Formula & Space group & Functional & Bulk modulus B [GPa] & expt. \\
\hline
Ta$_{3}$GaSi$_{5}$ & C2, No. 5 & r²SCAN & 189 & - \\
K2Ir2PtGe3 & Cmcm & r²SCAN & 48 & - \\
Sn$_{2}$GeO$_{6}$ & P2$_{1}$/c, No. 14 & r²SCAN & 212 & - \\
La3AuN & Pnma & r²SCAN & 75 & - \\
Pb$_{6}$La$_{2}$HfSn$_{2}$Te$_{13}$ & P-1, No. 2 & r²SCAN+rVV10 & 31 & - \\
MgCdFe15Ge7O32 & R3m & r²SCAN+U & 179 & - \\
BaZn(PO4)F & P21/c & GGA-PBEsol & 57 & - \\
Zn$_{2}$Be$_{2}$SeS$_{3}$ & P2$_{1}$, No. 4 & r²SCAN+rVV10 & 85 & - \\
Mn$_{3}$Rh$_{2}$Ir$_{2}$ & I4/mmm, No. 139 & r²SCAN & 209 & - \\
Ca$_{2}$Ni$_{3}$O$_{8}$ & P4$_{3}$32, No. 212 & r²SCAN+U+rVV10 & 126 & - \\
Y$_{2}$Ac$_{3}$Al$_{3}$O$_{12}$ & Ia-3d, No. 230 & r²SCAN & 141 & - \\
Li$_{2}$RhZn & F-43m, No. 216 & r²SCAN & 81 & - \\
Sc$_{3}$V$_{11}$C$_{12}$ & Cm, No. 8 & r²SCAN & 171 & - \\
Th2SiO6 & C2/c & r²SCAN & 183 & - \\
Sr$_{5}$Bi$_{2}$Te$_{2}$ & R3, No. 146 & r²SCAN+rVV10 & 33 & - \\
(NH$_{4}$)$_{3}$RbSn$_{4}$Cl$_{12}$ & P1, No. 1 & r²SCAN+rVV10 & 11 & - \\
Ag8Ru8O27 & R3m & r²SCAN & 151 & - \\
Ac$_{2}$MgSiN$_{4}$ & P3$_{1}$21, No. 152 & r²SCAN+rVV10 & 136 & - \\
Sb4As2Te3 & P-3m1 & r²SCAN+D4 & 35 & - \\
Ba2YFeO5 & P21/c & r²SCAN+U & 79 & - \\
Dy$_{3}$InSe$_{6}$ & Pnnm, No. 58 & r²SCAN & 73 & - \\
SrRh & Cmcm, No. 63 & r²SCAN & 51 & - \\
OsGe$_{2}$ & C2/m, No. 12 & r²SCAN+rVV10 & 186 & - \\
OsSbS & P2$_{1}$/c, No. 14 & r²SCAN+rVV10 & 165 & - \\
Ni$_{4}$Al$_{2}$Ti$_{9}$O$_{25}$ & P2$_{1}$/m, No. 11 & r²SCAN+U & 187 & - \\
TiSn$_{4}$Ge$_{3}$O$_{12}$ & P-1, No. 2 & r²SCAN & 35 & - \\
Mo$_{3}$(P$_{2}$O$_{7}$)$_{2}$ & P-1, No. 2 & r²SCAN+U & 88 & - \\
Ca$_{8}$Ni$_{15}$SiO$_{24}$(O$_{2}$)$_{8}$ & Pm, No. 6 & r²SCAN+U & 99 & - \\
Ti$_{3}$CrC$_{4}$ & P6$_{3}$/mmc, No. 194 & r²SCAN & 267 & - \\
Ag$_{3}$BiCu$_{3}$O$_{8}$ & C2/m, No. 12 & r²SCAN & 121 & - \\
HgZn$_{2}$Si$_{3}$As$_{6}$ & I2$_{1}$2$_{1}$2$_{1}$, No. 24 & r²SCAN & 74 & - \\
CaF$_{2}$ & Pnma, No. 62 & r²SCAN+rVV10 & 92 & bulk modulus = 74 GPa (α-PbCl2 type, high-pressure phase, zero-pressure value from equation of state, bulk material) \\